Task: estimate the DFT-r2SCAN result for Al<sub>4</sub>Fe<sub>2</sub>Rh (P2/m).
Answer: volume per atom 14.1 Å3/atom

Task: estimate the DFT-r2SCAN result for O<sub>6</sub>PtSnSr<sub>2</sub> (P2<sub>1</sub>/c).
Answer: electric field gradient V<sub>zz</sub> at Sr -5.06 ×10²¹ V/m², Sr quadrupolar asymmetry parameter η<sub>Q</sub> 0.59, size of the Sr NMR quadrupolar coupling C<sub>Q</sub> 37.3 MHz, frequency of the uppermost Sr NQR line 6.03 MHz, electric field gradient V<sub>zz</sub> at Sn -0.64 ×10²¹ V/m² and Sn quadrupolar asymmetry parameter η<sub>Q</sub> 0.92